DFT results

ordered Ga0.5Al0.5Bi (I-42d) by hybrid DFT (HSE06) -> calculated band gap 0.0 eV
Ga11CuLa (C2/m) by DFT (r2SCAN) -> Cu–Ga nearest-neighbor distance 2.62 Å, distance between nearest gallium atoms 2.62 Å, La–Ga nearest-neighbor distance 3.32 Å
MnBiRbSe3 (P21/m) by r2SCAN+rVV10 -> convex hull distance ΔE_hull 13 meV/atom, cohesive energy E_c 3.41 eV per atom, density 5.19 g cm⁻³, SOC-corrected formation energy -0.870 eV per atom
CsPuVI6 (P312) by r2SCAN+U -> convex hull distance ΔE_hull 31 meV/atom, density 4.35 g cm⁻³
PtCrGeO6 (P42nm) by DFT (r2SCAN) -> local magnetic moment on Pt -0.04 μ_B, local magnetic moment on Cr 1.85 μ_B
MnNa2Te2 (Ibam) by DFT (r2SCAN) -> mean Mn spin magnetic moment including the spin polarization it induces 4.8 μ_B
V2PaBiO8 (I-4m2) by DFT (r2SCAN) -> atomic volume 14 Å³/atom
MoInZnF6 (P312) by r2SCAN+U -> hole effective mass in the ab plane 2.4 m₀, hole eff. mass (c direction) 2.3 m₀
YLa3S4 (C2/m) by DFT (r2SCAN) -> N_5d(E_F) of La in states/(eV·La atom) 0.81, N_4f(E_F) of La in states/(eV·La atom) 0.20, N_4d(E_F) of Y in states/(eV·Y atom) 0.67, N_3p(E_F) of S in states/(eV·S atom) 0.064
Rb2PaNp3O12 (P1) by r2SCAN shifted to the HSE06 gap -> E_onset (direct absorption, α = 1/μm) 3.27 eV, calculated E_onset − E_g 0.11 eV, E_onset (direct absorption, α = 10/μm) 4.78 eV, direct absorption coefficient at 589 nm 0.00 per μm, photovoltaic efficiency limit of a 0.5 μm film from direct optical transitions 2.1 %
BeAg4Cl6 (Cc) by r2SCAN+rVV10 -> Be–Cl nearest-neighbor distance 2.00 Å, Ag–Cl nearest-neighbor distance 2.50 Å
CuGd2CsSe3S (Cmcm) by r2SCAN+rVV10 -> enthalpy of formation -1.8 eV per atom
Ti4Mg (Immm) by DFT (r2SCAN) -> bare plasma frequency ω_pl 1.95 eV, Fermi-surface rms average of v_F 1.89 ×10⁵ m/s, bulk resistivity × electron mean free path 25.8 ×10⁻¹⁶ Ω m², ω_p,min 1.17 eV, maximum Drude plasma frequency 2.50 eV, ρλ product along the best axis 16.4 ×10⁻¹⁶ Ω m²
ZnAgCa2 (P4/mmm) by DFT (r2SCAN) -> optical reflectivity R at 450 nm 45 %, optical reflectivity R at 550 nm 46 %, optical reflectivity R at 633 nm 54 %, optical reflectivity R at 650 nm 57 %
MgNiPt2 (P4/mmm) by DFT (r2SCAN) -> Ni spin moment magnitude (with SOC) 0.84 μ_B
Ag4BaSi2 (Cmmm) by DFT (r2SCAN) -> elastic constant C11 120 GPa, elastic constant C12 65.0 GPa, elastic constant C13 33.5 GPa, elastic constant C22 107 GPa, elastic constant C23 67.2 GPa, elastic constant C33 123 GPa
CeMgTcN3 (P21/m) by hybrid DFT (HSE06) -> calculated band gap 0.9 eV
Nb5EuK2O15 (Pbam) by DFT (r2SCAN) -> Nb 4d orbital occupancy per atom 2.5, occupied Nb 4d band center relative to the valence band maximum -3.97 eV, O 2p orbital occupancy per atom 4.9, occupied O 2p band center relative to the valence band maximum -2.47 eV
olivine MnMgGeO4 by r2SCAN+U -> net spin moment 0.0 Bohr magnetons per atom
Al3Rh2NiTiHf2 (Amm2) by DFT (r2SCAN) -> density of states at the Fermi level 0.37 per eV per atom
Ag3GeCl2F6 (C2/m) by DFT (r2SCAN) -> Ge–F nearest-neighbor distance 1.79 Å, Ag–F nearest-neighbor distance 2.45 Å, Ag–Cl nearest-neighbor distance 2.46 Å
RaWO4 (I41/a) by DFT (r2SCAN) -> valence-band separation E_v1 − E_v2 0.00 eV
PtNi8 (I4/mmm) by DFT (r2SCAN) -> Ni 3d orbital occupancy per atom 8.8, nickel 3d band centre (filled states only, Fermi level at zero) -2.34 eV, Pt 5d orbital occupancy per atom 9.1, platinum 5d band centre (filled states only, Fermi level at zero) -4.14 eV
ZrGaLaO5 (C2/c) by DFT (r2SCAN) -> hole effective mass at 6° from the normal to the bc plane 1.4 m₀, valence-band hole effective mass at an angle of 6° to c 2.9 m₀, hole effective mass along [010] 9.6 m₀
Fe6PdPt (Cmmm) by DFT (r2SCAN) -> atomic volume 13 Å³/atom
Bi2InKCs2 (Ibam) by r2SCAN+rVV10 -> In 5p orbital occupancy per atom 1.9, Bi 6s orbital occupancy per atom 1.7, occupied Bi 6s band center relative to the valence band maximum -9.86 eV, Bi 6p orbital occupancy per atom 4.1, occupied Bi 6p band center relative to the valence band maximum -1.01 eV
LaSn2Bi2 (Cmcm) by r2SCAN+rVV10 -> calculated electronic band gap E_g with SOC included 0.00 eV
Cr3RuIr4 (Pmma) by DFT (r2SCAN) -> net spin moment 0.0 Bohr magnetons per atom
V2MoTe6 (C2/m) by r2SCAN+rVV10 -> ρλ along the worst axis 518 ×10⁻¹⁶ Ω m²
WTiB4 (Immm) by DFT (r2SCAN) -> V_zz(Ti) 2.00 ×10²¹ V/m², Ti quadrupolar asymmetry parameter η_Q 0.59, modulus of the titanium nuclear quadrupole coupling e²Qq/h 11.9 MHz, highest Ti NQR frequency 2.46 MHz, V_zz(W) -8.75 ×10²¹ V/m², W quadrupolar asymmetry parameter η_Q 0.64
BiMg4RbSb2 (P4/mmm) by r2SCAN+rVV10 -> mean Bader charge on rubidium atoms 0.80 e, mean Bader charge on magnesium atoms 1.53 e, mean Bader charge on bismuth atoms -2.47 e, mean Bader charge on antimony atoms -2.23 e
FrNO2 (P3121) by hybrid DFT (HSE06) -> calculated minimum direct band gap 4.43 eV, calculated electronic band gap E_g with SOC included 4.24 eV, calculated minimum direct band gap with spin-orbit coupling 4.39 eV